Relaxed structures from a DFT study of B on Zn's site in MgZnSe2 (P-4m2)

They can include metastable forms and reference structures, such as a clean host or a free molecule. Learned potentials proposed many of the starting structures, and made any amorphous part.

A periodic cell (BMg12Se24Zn11, charge +1), relaxed in r2SCAN+rVV10:
48
Lattice="-4.0806 -8.1612 -5.8158 4.0806 -8.1612 5.8158 -8.1612 4.0806 5.8158" pbc="T T T"
Se -3.801 -6.12 -4.123
B -2.051 -6.119 -2.906
Zn -6.042 -6.105 -2.84
Se -2.053 -7.879 -1.714
Se -2.05 -4.361 -1.705
Se -2 -12.191 -1.506
Se -6.129 -8.184 -1.546
Se -6.15 -4.041 -1.496
Mg -4.08 -8.101 -0.052
Mg -4.065 -12.226 -0.009
Mg -0.027 -8.097 -0.025
Mg -12.174 -4.086 0.023
Mg -8.216 -4.062 0.033
Mg -4.08 -4.141 -0.033
Se -4.047 -10.153 1.47
Se -0.012 -10.156 1.519
Se -8.164 -6.117 1.514
Se -4.077 -6.127 1.54
Se -4.164 -2.084 1.494
Se -0.055 -2.08 1.494
Se -0.009 -6.125 1.572
Se -8.464 -2.038 1.7
Zn -10.223 -6.087 2.838
Zn -6.094 -10.182 2.86
Zn -2.053 -10.17 2.913
Zn -6.125 -6.133 2.908
Zn 2.057 -6.12 2.939
Zn -6.198 -2.059 2.947
Zn -2.111 -2.07 2.888
Zn -2.058 -6.136 2.957
Se -6.101 -12.224 4.254
Se -6.122 -8.17 4.285
Se 2.077 -8.204 4.323
Se -6.144 -4.098 4.295
Se -2.05 -4.079 4.309
Se -6.125 0.004 4.272
Se -2.071 -8.177 4.355
Mg 0.012 -8.169 5.827
Mg -4.094 -4.075 5.825
Mg -8.172 -0.071 5.78
Mg -4.088 -0.008 5.81
Mg -4.139 -8.168 5.86
Mg -8.111 -8.146 5.858
Se -4.034 -6.124 7.349
Se 0.112 -6.11 7.337
Se -4.085 -2.035 7.345
Zn -6.098 -6.154 8.669
Zn -1.958 -6.113 8.706

A periodic cell (BMg12Se24Zn11, charge -1), relaxed in r2SCAN+rVV10 with forces of up to 0.11 eV/Å left:
48
Lattice="-4.0806 -8.1612 -5.8158 4.0806 -8.1612 5.8158 -8.1612 4.0806 5.8158" pbc="T T T"
Mg -4.045 -8.147 -5.714
Se -3.887 -6.155 -4.09
Zn -2.022 -10.245 -2.768
Zn -6.056 -6.129 -2.839
Se -2.016 -4.156 -1.814
Se -2.043 -8.173 -1.575
Se -6.116 -8.222 -1.527
Se -6.175 -4.061 -1.489
Se -1.859 -12.284 -1.398
Mg -4.004 -8.235 -0.054
Mg -4.027 -4.139 -0.14
Mg -3.988 -12.274 -0.017
Mg -0.081 -8.198 -0.043
Mg -8.235 -4.038 0.045
Se -4.048 -6.139 1.444
Se -4.086 -10.24 1.52
Se -8.204 -6.13 1.483
Se -0.004 -6.148 1.539
Se -4.11 -2.122 1.479
Se 0.013 -2.135 1.496
Se -0.032 -10.114 1.625
Se -8.362 -2.078 1.692
Zn -6.156 -10.214 2.837
Zn -6.123 -6.093 2.782
Zn -2.062 -6.195 2.928
Zn -6.171 -2.081 2.911
Zn -2.04 -2.082 2.857
Zn -2.091 -10.127 2.976
Zn 2.043 -6.083 2.965
Se -6.144 -8.141 4.113
Se -6.153 -12.214 4.29
Se -6.126 -4.126 4.28
Se -1.983 -4.112 4.274
Se -6.107 -0.016 4.254
Se -2.223 -8.15 4.434
Se 2.041 -8.114 4.391
Mg -8.193 -0.083 5.726
Mg -0.082 -8.183 5.825
Mg -4.053 -4.089 5.759
Mg -4.076 -0.013 5.805
Mg -4.469 -8.171 6.029
Mg -7.792 -8.162 6.066
Se -4.128 -2.068 7.301
Se 0.067 -6.142 7.369
Se -4.042 -6.04 7.372
B -6.111 -9.025 7.785
Zn -1.994 -6.094 8.722
Zn -6.1 -6.008 8.743

A periodic cell (BMg12Se24Zn11, charge -3), relaxed in r2SCAN+rVV10 with forces of up to 0.13 eV/Å left:
48
Lattice="-4.0806 -8.1612 -5.8158 4.0806 -8.1612 5.8158 -8.1612 4.0806 5.8158" pbc="T T T"
Zn -6.11 -6.111 -3.057
Se -2.119 -8.076 -1.827
Se -2.048 -4.582 -1.85
Se -6.045 -8.16 -1.595
Se -6.217 -4.098 -1.578
Se -2.031 -12.069 -1.548
Mg -3.952 -3.843 -0.284
Mg -3.984 -8.076 -0.079
Mg -0.047 -16.254 0.004
Mg -4.042 -12.25 0.014
Mg -8.049 -8.173 -0.038
Mg -0.03 -12.152 0.056
Mg -8.149 -4.07 0.068
Se -0.178 -9.954 1.306
Se -0.019 -2.184 1.291
Se -4.024 -6.011 1.426
Se -0.017 -14.221 1.464
Se -4.128 -10.14 1.482
Se -8.055 -6.156 1.525
Se -4.048 -2.084 1.634
Se -0.009 -6.087 1.674
Se -8.162 -2.152 1.8
Zn -10.24 -6.091 2.713
Zn -1.926 -2.076 2.849
Zn -2.043 -10.17 2.872
Zn -5.977 -6.162 2.917
Zn -6.115 -10.203 2.953
Zn -2.084 -6.131 2.97
Zn 2.072 -5.964 2.966
Zn -6.039 -2.122 3.052
Zn 0.885 -10.22 3.653
B -9.022 -2.212 3.829
Se 2.085 -7.971 4.247
Se -6.089 -12.25 4.324
Se -2.021 -4.07 4.343
Se -6.02 -0.001 4.316
Se -6.082 -8.175 4.359
Se -2.167 -8.175 4.378
Se -5.964 -4.194 4.369
Mg -8.199 -3.704 5.535
Mg -8.248 -0.388 5.525
Mg 0.048 -8.365 5.707
Mg -4.001 -4.188 5.977
Mg -4.128 -8.18 6.075
Se -0.031 -6.203 7.252
Se -4.053 -2.01 7.342
Se -4.145 -6.142 7.524
Zn -2.037 -6.141 8.673

A periodic cell (BMg12Se24Zn11, charge -2, atomic moments summing to 0.5 μB), relaxed in r2SCAN+rVV10 with forces of up to 0.20 eV/Å left:
48
Lattice="-4.0806 -8.1612 -5.8158 4.0806 -8.1612 5.8158 -8.1612 4.0806 5.8158" pbc="T T T"
Zn -2.132 -10.196 -3.033
Zn -6.088 -6.088 -2.992
Se -2.111 -8.023 -1.817
Se -2.125 -4.267 -1.809
Se -6.077 -8.184 -1.598
Se -2.069 -12.154 -1.537
Se -6.165 -4.037 -1.521
Mg -3.995 -8.141 -0.103
Mg -4.004 -4.094 -0.121
Mg -4.078 -12.21 0.004
Mg -8.066 -8.185 0
Mg -0.079 -12.207 0.054
Mg -8.16 -4.039 0.117
Mg -0.083 0.015 0.054
Se -0.021 -2.235 1.289
Se -0.098 -10 1.361
Se -0.034 -14.255 1.486
Se -4.109 -10.146 1.516
Se -8.105 -6.149 1.532
Se -4.049 -6.127 1.487
Se -4.035 -2.081 1.476
Se -0.016 -6.131 1.681
Se -8.227 -2.084 1.842
Zn -1.937 -2.072 2.799
Zn -2.02 -10.159 2.867
Zn 1.84 -10.202 2.927
Zn -6.062 -6.165 2.926
Zn -6.016 -2.086 2.934
Zn -6.111 -10.198 2.97
Zn -2.069 -6.142 2.986
Zn 2.039 -6.084 3.02
B -9.099 -2.121 3.84
Se 1.987 -8.153 4.3
Se -6.013 -4.139 4.31
Se -2.048 -4.054 4.31
Se -6.014 -0.022 4.298
Se -6.12 -12.225 4.377
Se -6.122 -8.168 4.373
Se -2.147 -8.191 4.396
Mg -8.233 -3.716 5.545
Mg -8.25 -0.442 5.504
Mg -0.028 -8.15 5.829
Mg -4.044 -4.101 5.899
Mg -4.157 -8.215 6.026
Se -0.056 -6.09 7.348
Se -4.117 -6.112 7.447
Se -4.07 -2.035 7.394
Zn -2.048 -6.109 8.8

A periodic cell (BMg12Se24Zn11, atomic moments summing to 0.5 μB), relaxed in r2SCAN+rVV10 with forces of up to 0.15 eV/Å left:
48
Lattice="-4.0806 -8.1612 -5.8158 4.0806 -8.1612 5.8158 -8.1612 4.0806 5.8158" pbc="T T T"
Zn -2.06 -10.217 -2.802
Zn -6.075 -6.101 -2.787
Se -2.028 -4.175 -1.766
Se -2.056 -8.135 -1.618
Se -1.992 -12.297 -1.476
Se -6.098 -8.205 -1.532
Se -6.182 -4.035 -1.456
Mg -3.99 -8.232 -0.055
Mg -0.112 -8.216 -0.059
Mg -4.064 -4.162 -0.074
Mg -4.061 -12.255 -0.003
Mg -8.144 -8.158 -0.007
Mg -12.161 -4.074 0.096
Mg -8.258 -4.05 0.08
Se -4.086 -10.225 1.532
Se -4.064 -6.166 1.482
Se -0.001 -6.175 1.509
Se -8.202 -6.131 1.521
Se -4.143 -2.108 1.478
Se -0.012 -2.12 1.492
Se 0.006 -10.17 1.578
Se 0.244 -14.211 1.679
Se -8.417 -1.959 1.653
B -10.205 -1.17 2.3
Zn -6.125 -6.116 2.839
Zn -6.138 -10.193 2.883
Zn -2.057 -10.17 2.925
Zn -2.042 -6.136 2.9
Zn 2.036 -6.138 2.921
Zn -2.067 -2.066 2.854
Zn -6.16 -2.062 2.957
Se -6.14 -8.145 4.242
Se -6.129 -12.228 4.284
Se -2.081 -8.151 4.343
Se -6.157 -4.113 4.284
Se -2.03 -4.088 4.28
Se -6.105 0.008 4.266
Se 2.092 -8.142 4.376
Mg -0.007 -8.174 5.83
Mg -4.177 -8.131 5.845
Mg -4.087 -4.066 5.779
Mg -8.162 -0.086 5.755
Mg -8.087 -8.131 5.874
Se -4.043 -6.08 7.335
Se -4.1 -2.043 7.323
Se 0.094 -6.129 7.362
Zn -1.988 -6.099 8.702
Zn -6.081 -6.04 8.717

A periodic cell (BMg24Se48Zn23, charge +1), relaxed in r2SCAN+rVV10:
96
Lattice="0 8.1612 11.6317 8.1612 -12.2419 0 8.1612 12.2419 0" pbc="T T T"
Mg 8.219 -8.174 0.03
Mg 0.053 0.019 0.013
Mg 4.034 0.018 0.013
Mg 8.151 0.003 -0.001
Mg 12.257 0.006 0.002
Mg 4.025 4.066 0.029
Mg 8.151 4.08 0.02
Mg 12.252 4.082 0.023
Se 8.153 -6.133 1.523
Se 4.095 -2.021 1.517
Se 8.166 -2.046 1.525
Se 12.236 -2.045 1.525
Se 8.1 2.038 1.55
Se 4.098 6.11 1.521
Se 8.17 6.133 1.536
Se 12.241 6.135 1.538
Se 8.148 10.22 1.516
Se 12.308 2.039 1.552
Se 8.452 -10.202 1.697
Se 3.79 2.039 1.698
Zn 10.207 -6.185 2.845
Zn 10.201 10.268 2.833
Zn 6.114 -6.106 2.91
Zn 6.134 -2.052 2.904
Zn 10.202 -2.079 2.915
B 2.04 2.039 2.913
Zn 10.204 2.047 2.914
Zn 6.138 6.131 2.912
Zn 10.205 6.172 2.927
Zn 6.107 10.19 2.902
Zn 6.059 2.042 2.956
Zn 14.349 2.047 2.964
Se 2.042 0.286 4.115
Se 2.043 3.79 4.12
Se 10.205 -4.171 4.272
Se 6.12 -4.077 4.293
Se 6.11 -0.006 4.284
Se 10.202 -0.015 4.279
Se 14.29 -0.007 4.285
Se 6.114 4.088 4.293
Se 10.203 4.109 4.293
Se 14.294 4.094 4.296
Se 6.125 8.163 4.29
Se 10.203 8.267 4.282
Mg 8.168 -4.097 5.805
Mg 8.164 0.004 5.811
Mg 12.236 0.003 5.813
Mg 4.069 0.058 5.785
Mg 4.074 4.008 5.793
Mg 8.164 4.094 5.832
Mg 12.241 4.096 5.834
Mg 4.079 8.141 5.806
Mg 8.164 8.189 5.817
Mg 12.24 8.19 5.818
Mg 8.17 12.299 5.782
Mg 8.172 16.251 5.796
Se 8.187 -6.163 7.296
Se 8.162 -2.049 7.319
Se 8.158 2.039 7.34
Se 12.245 2.039 7.34
Se 4.062 6.075 7.297
Se 8.159 6.15 7.346
Se 12.252 6.151 7.348
Se 4.088 10.19 7.318
Se 8.181 10.253 7.314
Se 12.227 10.254 7.316
Se 4.087 2.028 7.38
Se 8.158 14.267 7.378
Zn 6.122 -2.022 8.706
Zn 10.205 -2.04 8.691
Zn 10.201 2.049 8.713
Zn 2.044 6.101 8.704
Zn 6.101 6.13 8.71
Zn 10.205 6.144 8.73
Zn 14.311 6.133 8.712
Zn 6.126 10.217 8.706
Zn 10.203 10.221 8.723
Zn 6.147 2.029 8.756
Zn 6.097 14.268 8.754
Zn 10.202 14.273 8.757
Se 10.204 -0.008 10.086
Se 2.041 4.085 10.11
Se 6.12 4.092 10.104
Se 10.203 4.088 10.097
Se 14.286 4.09 10.101
Se 2.044 8.159 10.075
Se 6.089 8.187 10.114
Se 10.204 8.187 10.115
Se 14.319 8.19 10.117
Se 10.203 12.237 10.138
Se 6.156 -0.023 10.153
Se 6.087 12.217 10.151
Mg 4.082 4.082 11.628
Mg 8.165 4.084 11.622
Mg 12.241 4.085 11.619
Mg 8.159 16.321 11.626

A periodic cell (BMg24Se48Zn23, charge -1), relaxed in r2SCAN+rVV10:
96
Lattice="0 8.1612 11.6317 8.1612 -12.2419 0 8.1612 12.2419 0" pbc="T T T"
Mg 4.064 -4.071 0.007
Mg 8.123 0.023 0.006
Mg 12.271 0.023 0.015
Mg 8.165 8.172 0.015
Mg 0.062 0.025 0.075
Mg 3.997 0.026 0.061
Mg 8.524 -8.172 0.238
Mg 3.711 4.074 0.225
Se 4.042 -2.05 1.543
Se 8.156 -2.015 1.53
Se 12.245 -2.018 1.536
Se 8.113 2.061 1.54
Se 12.29 2.059 1.549
Se 8.177 6.121 1.531
Se 12.218 6.121 1.527
Se 4.107 6.222 1.548
Se 8.136 -6.018 1.554
Se 8.181 10.191 1.555
Se 8.356 -10.253 1.711
Se 3.882 1.995 1.701
B 2.044 3.222 1.967
Zn 6.093 -6.074 2.901
Zn 10.206 -6.022 2.898
Zn 6.091 -2.02 2.892
Zn 10.199 -2.009 2.911
Zn 6.052 2.043 2.944
Zn 10.201 2.054 2.893
Zn 10.199 6.12 2.934
Zn 6.139 6.164 2.907
Zn 6.135 10.212 2.92
Zn 14.352 2.045 2.958
Zn 10.197 10.237 3.044
Se 2.042 4.007 4.008
Se 6.091 -4.051 4.306
Se 10.199 -4.024 4.328
Se 2.037 0.021 4.301
Se 6.102 -0.005 4.309
Se 10.2 0.025 4.296
Se 14.293 -0.007 4.325
Se 6.113 4.114 4.279
Se 10.198 4.078 4.311
Se 14.284 4.118 4.283
Se 10.196 8.132 4.345
Se 6.139 8.182 4.325
Mg 0.056 3.999 5.713
Mg 4.024 3.995 5.717
Mg 8.136 -4.083 5.816
Mg 4.007 -0.051 5.808
Mg 8.146 0.001 5.814
Mg 12.243 0.002 5.829
Mg 8.137 4.108 5.823
Mg 12.255 4.117 5.826
Mg 4.09 8.155 5.832
Mg 8.232 12.192 5.813
Mg 8.161 8.198 5.877
Mg 12.235 8.205 5.871
Se 8.179 -6.178 7.273
Se 8.131 -2.045 7.335
Se 4.09 2.013 7.343
Se 8.127 2.058 7.32
Se 12.264 2.068 7.321
Se 4.051 6.055 7.281
Se 4.097 10.192 7.345
Se 8.15 14.26 7.342
Se 8.144 6.137 7.376
Se 12.254 6.147 7.376
Se 8.125 10.213 7.436
Se 12.271 10.217 7.435
Zn 10.19 -2.051 8.677
Zn 10.196 2.084 8.651
Zn 2.03 6.106 8.697
Zn 6.069 6.124 8.73
Zn 14.329 6.129 8.731
Zn 10.196 14.27 8.708
Zn 6.156 -1.981 8.822
Zn 6.124 1.98 8.771
Zn 10.199 6.15 8.751
Zn 10.198 10.23 8.759
Zn 6.077 10.261 8.825
Zn 6.115 14.229 8.763
Se 10.191 0.024 9.946
Se 2.032 4.08 10.096
Se 6.095 4.081 10.098
Se 10.198 4.09 10.1
Se 14.303 4.083 10.094
Se 2.026 8.155 10.077
Se 6.049 8.159 10.149
Se 10.199 8.181 10.149
Se 6.294 0.015 10.244
Se 14.341 8.165 10.15
Se 5.944 12.263 10.238
Se 10.201 12.263 10.154
Mg 8.139 4.118 11.614
Mg 12.258 4.122 11.61
Mg 12.312 12.246 11.618
Mg 8.085 12.253 11.614

A periodic cell (BMg24Se48Zn23, atomic moments summing to 0.5 μB), relaxed in r2SCAN+rVV10:
96
Lattice="0 8.1612 11.6317 8.1612 -12.2419 0 8.1612 12.2419 0" pbc="T T T"
Mg 4.071 -4.071 0.033
Mg 8.126 0.001 0.03
Mg 12.27 0.002 0.026
Mg 8.138 4.071 0.024
Mg 12.263 4.071 0.025
Mg 8.172 8.17 0.03
Mg 8.237 -8.154 0.054
Mg 0.093 -0.002 0.081
Mg 3.988 0.003 0.084
Mg 4.009 4.088 0.055
Se 8.147 -6.084 1.528
Se 8.155 -2.048 1.546
Se 12.247 -2.044 1.545
Se 8.171 6.117 1.543
Se 12.236 6.115 1.546
Se 4.101 6.158 1.527
Se 4.049 -2.047 1.577
Se 8.095 2.04 1.572
Se 12.307 2.037 1.569
Se 8.193 10.192 1.578
Se 8.411 -10.158 1.665
Se 3.834 2.088 1.673
B 2.04 2.934 2.276
Zn 6.114 -6.083 2.914
Zn 10.204 -6.065 2.867
Zn 6.108 -2.038 2.918
Zn 10.201 -2.049 2.917
Zn 10.203 2.028 2.927
Zn 10.204 6.107 2.941
Zn 6.134 6.161 2.916
Zn 6.132 10.205 2.915
Zn 6.059 2.047 3.006
Zn 14.345 2.043 2.998
Zn 10.203 10.239 3.069
Se 2.04 3.97 4.051
Se 6.115 -4.071 4.321
Se 10.2 -4.083 4.312
Se 2.035 0.036 4.301
Se 6.086 -0.01 4.327
Se 10.202 -0.013 4.301
Se 6.124 4.113 4.308
Se 10.205 4.059 4.319
Se 14.287 4.109 4.302
Se 10.198 8.116 4.343
Se 6.129 8.174 4.319
Se 6.156 12.232 4.323
Mg 8.158 -4.103 5.834
Mg 3.996 -0.069 5.826
Mg 8.15 -0.01 5.82
Mg 12.254 -0.013 5.819
Mg 4.056 3.986 5.763
Mg 12.25 4.086 5.848
Mg 4.084 8.136 5.828
Mg 8.24 12.174 5.83
Mg 8.187 16.227 5.764
Mg 8.162 4.086 5.852
Mg 8.162 8.156 5.861
Mg 12.237 8.158 5.858
Se 8.183 -6.19 7.3
Se 8.158 -2.056 7.348
Se 8.153 2.028 7.349
Se 12.259 2.028 7.346
Se 4.056 6.054 7.297
Se 4.088 10.18 7.344
Se 4.077 2 7.352
Se 8.143 6.119 7.389
Se 12.267 6.119 7.386
Se 8.142 10.175 7.415
Se 12.259 10.175 7.412
Se 8.168 14.243 7.355
Zn 10.206 -2.044 8.711
Zn 6.118 2.017 8.745
Zn 10.206 2.036 8.707
Zn 2.04 6.091 8.714
Zn 6.073 6.117 8.744
Zn 14.33 6.119 8.749
Zn 6.128 14.264 8.747
Zn 10.204 14.266 8.745
Zn 6.145 -2.049 8.773
Zn 10.206 6.129 8.751
Zn 6.095 10.19 8.776
Zn 10.201 10.19 8.764
Se 10.204 -0.003 10.079
Se 2.043 4.075 10.121
Se 6.098 4.073 10.115
Se 10.203 4.069 10.104
Se 14.303 4.076 10.119
Se 2.042 8.146 10.087
Se 6.169 -0.01 10.159
Se 6.042 8.15 10.177
Se 10.198 8.153 10.165
Se 14.357 8.157 10.177
Se 6.073 12.233 10.159
Se 10.202 12.232 10.154
Mg 8.153 4.101 11.617
Mg 12.249 4.102 11.62

A periodic cell (BMg12Se24Zn11, atomic moments summing to 0.5 μB), relaxed in r2SCAN+rVV10 with forces of up to 0.20 eV/Å left:
48
Lattice="-4.0806 -8.1612 -5.8158 4.0806 -8.1612 5.8158 -8.1612 4.0806 5.8158" pbc="T T T"
Se -3.819 -6.145 -4.132
Zn -2.066 -10.225 -2.87
Zn -6.042 -6.136 -2.86
B -2.043 -6.15 -2.911
Se -2.055 -7.972 -1.745
Se -2.052 -4.334 -1.732
Se -2.002 -12.289 -1.487
Se -6.122 -8.208 -1.546
Se -6.135 -4.077 -1.505
Mg -4.04 -8.171 -0.075
Mg -0.067 -8.173 -0.057
Mg -4.039 -4.131 -0.057
Mg -0.055 -4.147 -0.058
Mg -12.191 -4.102 0.046
Mg -8.195 -4.091 0.037
Se -4.062 -10.199 1.488
Se 0.006 -10.196 1.522
Se -4.074 -6.159 1.505
Se -0.009 -6.161 1.521
Se -8.18 -6.15 1.52
Se -4.159 -2.098 1.506
Se -0.031 -2.11 1.505
Se -8.429 -2.066 1.673
Zn -6.109 -10.216 2.88
Zn -2.036 -10.205 2.9
Zn -6.127 -6.154 2.881
Zn -2.045 -6.166 2.921
Zn 2.047 -6.154 2.934
Zn -6.204 -2.085 2.934
Zn -2.087 -2.09 2.872
Zn 2.053 -10.241 2.962
Se -6.109 -12.261 4.275
Se -6.118 -8.186 4.282
Se -2.062 -8.201 4.335
Se 2.079 -8.175 4.337
Se -6.143 -4.128 4.292
Se -2.049 -4.113 4.289
Se -6.131 -0.031 4.281
Mg 0.013 -8.192 5.824
Mg -4.09 -4.119 5.819
Mg 0.01 -4.105 5.806
Mg -4.083 -0.03 5.811
Mg -8.117 -8.194 5.863
Mg -4.122 -8.197 5.861
Se -4.08 -2.073 7.333
Se -4.062 -6.149 7.361
Se 0.08 -6.143 7.35
Zn -1.993 -6.148 8.707

A periodic cell (BMg12Se24Zn11, charge +1), relaxed in HSE06:
48
Lattice="-4.0806 -8.1612 -5.8158 4.0806 -8.1612 5.8158 -8.1612 4.0806 5.8158" pbc="T T T"
Se -3.8 -6.118 -4.108
B -2.049 -6.123 -2.911
Zn -6.053 -6.102 -2.836
Se -2.052 -7.877 -1.726
Se -2.05 -4.368 -1.72
Se -1.996 -12.193 -1.5
Se -6.127 -8.181 -1.543
Se -6.152 -4.042 -1.488
Mg -4.077 -8.1 -0.055
Mg -4.064 -12.225 -0.009
Mg -0.03 -8.096 -0.029
Mg -12.171 -4.082 0.029
Mg -8.218 -4.059 0.037
Mg -4.076 -4.141 -0.038
Se -0.012 -10.156 1.512
Se -4.045 -10.15 1.467
Se -8.168 -6.115 1.511
Se -4.078 -6.127 1.535
Se -4.156 -2.088 1.49
Se -0.054 -2.082 1.484
Se -0.01 -6.123 1.567
Se -8.462 -2.037 1.711
Zn -10.227 -6.095 2.836
Zn -6.095 -10.182 2.858
Zn -2.051 -10.171 2.916
Zn -6.127 -6.131 2.907
Zn 2.055 -6.121 2.94
Zn -6.188 -2.057 2.946
Zn -2.106 -2.071 2.89
Zn -2.059 -6.139 2.96
Se -6.103 -12.223 4.259
Se -6.122 -8.169 4.287
Se 2.082 -8.203 4.33
Se -6.144 -4.095 4.298
Se -2.048 -4.081 4.311
Se -6.127 0.004 4.275
Se -2.073 -8.18 4.364
Mg 0.014 -8.172 5.828
Mg -4.093 -4.077 5.824
Mg -8.177 -0.073 5.774
Mg -4.088 -0.007 5.809
Mg -4.141 -8.17 5.864
Mg -8.108 -8.15 5.861
Se -4.04 -6.124 7.349
Se 0.109 -6.111 7.331
Se -4.088 -2.035 7.341
Zn -6.101 -6.146 8.671
Zn -1.961 -6.112 8.704

A periodic cell (BMg12Se24Zn11, charge -1), relaxed in HSE06:
48
Lattice="-4.0806 -8.1612 -5.8158 4.0806 -8.1612 5.8158 -8.1612 4.0806 5.8158" pbc="T T T"
Mg -4.042 -8.151 -5.716
Se -3.874 -6.167 -4.09
Zn -2.024 -10.248 -2.761
Zn -6.049 -6.123 -2.838
Se -2.011 -4.162 -1.816
Se -2.044 -8.152 -1.592
Se -6.109 -8.221 -1.527
Se -6.174 -4.058 -1.48
Se -1.843 -12.291 -1.388
Mg -3.994 -8.235 -0.056
Mg -4.021 -4.145 -0.146
Mg -3.978 -12.275 -0.022
Mg -0.09 -8.202 -0.048
Mg -8.238 -4.034 0.047
Se -4.038 -6.139 1.443
Se -4.09 -10.247 1.514
Se -0.005 -6.151 1.521
Se -8.212 -6.124 1.48
Se -4.116 -2.124 1.462
Se 0.019 -2.133 1.49
Se -0.031 -10.116 1.623
Se -8.371 -2.085 1.706
Zn -6.156 -10.215 2.842
Zn -6.122 -6.092 2.779
Zn -2.04 -2.083 2.849
Zn -2.053 -6.19 2.935
Zn -6.17 -2.074 2.913
Zn -2.094 -10.125 2.976
Zn 2.035 -6.083 2.966
Se -6.147 -8.138 4.118
Se -6.15 -12.221 4.298
Se -6.134 -4.123 4.281
Se -1.986 -4.103 4.288
Se -6.114 -0.01 4.263
Se -2.233 -8.147 4.441
Se 2.041 -8.113 4.4
Mg -8.198 -0.08 5.724
Mg -0.086 -8.178 5.822
Mg -4.059 -4.086 5.761
Mg -4.077 -0.01 5.802
Mg -4.476 -8.181 6.033
Mg -7.788 -8.164 6.072
Se -4.131 -2.061 7.301
Se 0.07 -6.138 7.365
Se -4.045 -6.049 7.358
B -6.114 -9.03 7.791
Zn -1.998 -6.096 8.718
Zn -6.098 -6.012 8.742

A periodic cell (BMg12Se24Zn11, net moment 1 μB), relaxed in HSE06 with forces of up to 0.14 eV/Å left:
48
Lattice="-4.0806 -8.1612 -5.8158 4.0806 -8.1612 5.8158 -8.1612 4.0806 5.8158" pbc="T T T"
Se -3.815 -6.123 -4.141
Zn -2.056 -10.192 -2.874
Zn -6.034 -6.104 -2.858
Se -2.049 -7.952 -1.733
Se -2.05 -4.312 -1.735
Se -1.991 -12.242 -1.482
Se -6.115 -8.182 -1.543
Se -6.137 -4.048 -1.49
Mg -4.038 -8.139 -0.073
Mg -0.059 -8.144 -0.055
Mg -4.024 -4.09 -0.066
Mg -0.074 -4.102 -0.064
Mg -4.062 -12.236 -0.007
Mg -12.188 -4.07 0.046
Mg -8.203 -4.064 0.039
Se -4.068 -10.167 1.486
Se 0.007 -10.159 1.524
Se -8.174 -6.127 1.51
Se -4.067 -6.12 1.49
Se -0.007 -6.123 1.506
Se -4.165 -2.07 1.503
Se -0.023 -2.074 1.502
Se -8.428 -2.044 1.674
Zn -6.114 -10.185 2.882
Zn -2.038 -10.18 2.899
Zn -6.116 -6.134 2.875
Zn -2.04 -6.138 2.918
Zn 2.043 -6.108 2.927
B -10.199 -2.065 2.89
Zn -6.203 -2.052 2.944
Zn -2.083 -2.066 2.869
Zn 2.04 -10.206 3.002
Se -6.111 -12.226 4.282
Se -6.116 -8.158 4.295
Se -2.073 -8.171 4.346
Se -6.14 -4.106 4.29
Se -2.044 -4.085 4.299
Se -6.144 0.008 4.291
Se 2.077 -8.124 4.351
Mg 0.008 -8.159 5.83
Mg -4.09 -4.092 5.821
Mg -4.084 -0.001 5.8
Mg -8.108 -8.158 5.876
Mg -4.131 -8.166 5.877
Se -4.086 -2.038 7.324
Se -4.077 -6.116 7.367
Se 0.077 -6.109 7.354
Zn -2.003 -6.111 8.707

A periodic cell (BMg12Se24Zn11, charge -3), relaxed in HSE06 with forces of up to 0.11 eV/Å left:
48
Lattice="-4.0806 -8.1612 -5.8158 4.0806 -8.1612 5.8158 -8.1612 4.0806 5.8158" pbc="T T T"
Zn -6.094 -6.107 -3.062
Se -2.048 -4.594 -1.856
Se -2.132 -8.061 -1.816
Se -2.03 -12.064 -1.552
Se -6.037 -8.156 -1.594
Se -6.215 -4.101 -1.563
Mg -3.949 -3.84 -0.286
Mg -3.99 -8.07 -0.07
Mg -0.043 -16.249 0.019
Mg -4.035 -12.257 0.015
Mg -8.044 -8.178 -0.041
Mg -0.039 -12.155 0.068
Mg -8.159 -4.071 0.071
Se -0.176 -9.942 1.286
Se -0.014 -2.186 1.283
Se -4.024 -6.006 1.428
Se 0.019 -14.22 1.48
Se -4.131 -10.146 1.469
Se -8.067 -6.162 1.513
Se -4.054 -2.082 1.632
Se -0.009 -6.094 1.667
Se -8.158 -2.148 1.798
Zn -10.245 -6.079 2.714
Zn -1.926 -2.071 2.846
Zn -2.039 -10.182 2.863
Zn -5.985 -6.176 2.91
Zn -6.11 -10.192 2.956
Zn -2.083 -6.129 2.975
Zn 2.071 -5.971 2.966
Zn -6.041 -2.116 3.068
Zn 0.895 -10.22 3.63
B -9.023 -2.213 3.822
Se -6.101 -12.247 4.327
Se 2.097 -7.984 4.251
Se -2.018 -4.06 4.348
Se -6.028 0.012 4.333
Se -6.088 -8.171 4.383
Se -2.168 -8.189 4.372
Se -5.962 -4.209 4.365
Mg -8.196 -3.701 5.523
Mg -8.258 -0.391 5.524
Mg 0.049 -8.368 5.703
Mg -4.001 -4.191 5.974
Mg -4.125 -8.176 6.08
Se -0.027 -6.207 7.254
Se -4.05 -2.014 7.342
Se -4.163 -6.138 7.522
Zn -2.047 -6.138 8.668
